First-principles data

Task: estimate the r2SCAN meta-GGA result for the (101) surface of Sc3TeS (P21/m).
Answer: work function 3.3 eV

Q: What does the study of a defect (r2SCAN, against HSE06's band edges) give for the Tc_Si defect in 4H-carborundum?
A: The defect formation energy for a midgap Fermi level, minimized over the allowed atomic chemical potentials is 3.89 eV and the defect formation energy E_f (most stable site, EF at mid-gap, growth conditions favoring the defect) is 3.87 eV.

Q: What does r2SCAN+U give for orthorhombic AgFeO6Se2 (Pna21)?
A: The maximum magnetic moment on an individual atom is 4.01 μ_B, the magnetization is 0.00 T and the energy of the lowest non-ferromagnetic order relative to the ferromagnetic state is -20 meV per magnetic atom.

Task: estimate the r2SCAN meta-GGA result for orthorhombic RhSbSr (Pnma).
Answer: shear modulus 30 GPa and Young's modulus (Y) 79 GPa